Calculated properties

Bi2Sn2O7 in C2/m
functional: r²SCAN
direction-averaged hole mass m_h (harmonic mean): 1.588 m₀

wurtzite AlAs in P6_3mc
functional: GFN1-xTB (tight binding)
energy difference ΔE with respect to the zincblende phase: 0.25 meV atom⁻¹